First-principles data

Within PBEsol on rescaled r2SCAN geometries, interstitial C in Ti5Si3 [P63/mcm] (under 1 bar each of CH4 and H2, if no compound forms) (remark: not checked against measurements; beyond the dilute limit, so only a formal value) is found to have a log10 of the solubility in C atoms per host atom (100 °C) of 19.3, a log10 of the solubility in C atoms per host atom (400 °C) of 12.6 and a log10 of the solubility in C atoms per host atom (800 °C) of 9.8.

Within r2SCAN+rVV10 on rescaled r2SCAN geometries, the C_i defect in cubic Ag [#225] (in 1 bar CH4 + 1 bar H2, provided no compound precipitates) (remark: the same calculation in r2SCAN missed its lab check on heats of solution) is found to have a log10 of the solubility in C atoms per host atom (100 °C) of -60.7, a log10 of the solubility in C atoms per host atom (400 °C) of -31.2 and a log10 of the solubility in C atoms per host atom (800 °C) of -17.2.